DFT results

At the DFT (r2SCAN) level, the (101) surface plane of orthorhombic IrPrGe in Pnma (remark: on (101), C next to Pr, H to Ir and Pr) shows a ΔE‡_diss from CH4(g) (r²SCAN) of 0.583 eV and a r2SCAN transition-state energy for CH4 dissociation of 0.58 eV.
At the DFT (r2SCAN) level, the (110) surface plane of tetragonal Sn4FeMn in I422 (remark: on the second side of (110), C next to Mn, H to Fe and Mn) shows a ΔE‡_diss from CH4(g) (r²SCAN) of 1.497 eV, a final-state energy for CH4 dissociation onto adjacent sites (r2SCAN) of 0.97 eV and a r2SCAN transition-state energy for CH4 dissociation of 1.50 eV.
According to DFT (r2SCAN), the (30-1) surface plane of monoclinic Cd2Ge2AsP3 in C2 (remark: on (30−1), C nearest to Ge, H to P) has a ΔE‡_diss from CH4(g) (r²SCAN) of 1.316 eV, a CH4 dissociation barrier relative to the adsorbed molecule at the r2SCAN level of 1.43 eV and a r2SCAN transition-state energy for CH4 dissociation of 1.32 eV.
According to DFT (r2SCAN), the (001) surface of Ta3Ni4 in I4/mmm (remark: on the second side of (001), next to Ni) has a ΔE‡_diss from CH4(g) (r²SCAN) of 0.722 eV and a r2SCAN transition-state energy for CH4 dissociation of 0.72 eV.
At the DFT (r2SCAN) level, the (001) surface plane of orthorhombic Zn2PtHf in Cmcm (remark: on (001), C next to Hf, H to Hf and Pt) shows a ΔE‡_diss from CH4(g) (r²SCAN) of 0.53 eV, a CH4 dissociation barrier relative to the adsorbed molecule at the r2SCAN level of 0.73 eV, a r2SCAN transition-state energy for CH4 dissociation of 0.53 eV and a final-state energy for CH4 dissociation onto adjacent sites (r2SCAN) of -0.24 eV.
At the DFT (r2SCAN) level, the (114) surface plane of tetragonal Pd5Mg2Th in I4/mmm (remark: on (114), C next to Th, H to Pd and Th) shows a ΔE‡_diss from CH4(g) (r²SCAN) of 1.06 eV, a CH4 dissociation barrier relative to the adsorbed molecule at the r2SCAN level of 1.30 eV and a r2SCAN transition-state energy for CH4 dissociation of 1.06 eV.
At the DFT (r2SCAN) level, the (20-1) surface plane of monoclinic NiTa5 in C2/m (remark: on the Ta side of (20−1), next to Ta) shows a ΔE‡_diss from CH4(g) (r²SCAN) of 0.423 eV, a CH4 dissociation barrier relative to the adsorbed molecule at the r2SCAN level of 0.54 eV, a r2SCAN transition-state energy for CH4 dissociation of 0.42 eV and a final-state energy for CH4 dissociation onto adjacent sites (r2SCAN) of -1.51 eV.
According to DFT (r2SCAN), the (31-1) surface plane of monoclinic Zn5Fe2 in C2/m (remark: on (31−1), next to Fe) has a ΔE‡_diss from CH4(g) (r²SCAN) of 1.158 eV and a r2SCAN transition-state energy for CH4 dissociation of 1.16 eV.
At the DFT (r2SCAN) level, the (112) surface of D022-TiGa3 in I4/mmm (remark: on (112), next to Ti) shows a ΔE‡_diss from CH4(g) (r²SCAN) of 1.073 eV, a CH4 dissociation barrier relative to the adsorbed molecule at the r2SCAN level of 1.16 eV and a r2SCAN transition-state energy for CH4 dissociation of 1.07 eV.
According to DFT (r2SCAN), the (100) surface of Nb3Te in Pm-3n (remark: on (100), next to Nb) has a ΔE‡_diss from CH4(g) (r²SCAN) of 0.399 eV, a CH4 dissociation barrier relative to the adsorbed molecule at the r2SCAN level of 0.58 eV, a r2SCAN transition-state energy for CH4 dissociation of 0.40 eV and a final-state energy for CH4 dissociation onto adjacent sites (r2SCAN) of -0.95 eV.
At the DFT (r2SCAN) level, the (001) surface plane of tetragonal Zr2HfSi2 in P4/mbm (remark: on the Zr side of (001), next to Zr) shows a ΔE‡_diss from CH4(g) (r²SCAN) of 0.412 eV, a CH4 dissociation barrier relative to the adsorbed molecule at the r2SCAN level of 0.59 eV and a r2SCAN transition-state energy for CH4 dissociation of 0.41 eV.
At the DFT (r2SCAN) level, the (11-21) surface plane of hexagonal TlHgPr in P-62m (remark: on the HgTl side of (11−21), C next to Pr, H to Pr and Tl) shows a ΔE‡_diss from CH4(g) (r²SCAN) of 1.12 eV, a CH4 dissociation barrier relative to the adsorbed molecule at the r2SCAN level of 1.36 eV, a r2SCAN transition-state energy for CH4 dissociation of 1.12 eV and a final-state energy for CH4 dissociation onto adjacent sites (r2SCAN) of 0.50 eV.
At the DFT (r2SCAN) level, the (102) surface plane of tetragonal GaHg2AgSe4 in I-42m (remark: on (102), C next to Ga, H to Ga and Se) shows a ΔE‡_diss from CH4(g) (r²SCAN) of 1.729 eV, a CH4 dissociation barrier relative to the adsorbed molecule at the r2SCAN level of 1.82 eV and a r2SCAN transition-state energy for CH4 dissociation of 1.73 eV.
At the DFT (r2SCAN) level, the (112) surface plane of tetragonal AlZn2CaSi in I4mm (remark: on the Al side of (112), C next to Al, H to Al and Zn) shows a ΔE‡_diss from CH4(g) (r²SCAN) of 1.449 eV, a CH4 dissociation barrier relative to the adsorbed molecule at the r2SCAN level of 1.56 eV and a r2SCAN transition-state energy for CH4 dissociation of 1.45 eV.
According to DFT (r2SCAN), the (01-12) surface plane of rhombohedral Zr4HfN5 in R-3m (remark: on (01−12), C next to Zr, H to N and Zr) has a ΔE‡_diss from CH4(g) (r²SCAN) of 0.812 eV, a CH4 dissociation barrier relative to the adsorbed molecule at the r2SCAN level of 1.01 eV and a r2SCAN transition-state energy for CH4 dissociation of 0.81 eV.
According to DFT (r2SCAN), the (110) surface plane of orthorhombic TaGe in Pnma (remark: on (110), next to Ta) has a ΔE‡_diss from CH4(g) (r²SCAN) of 0.965 eV and a r2SCAN transition-state energy for CH4 dissociation of 0.97 eV.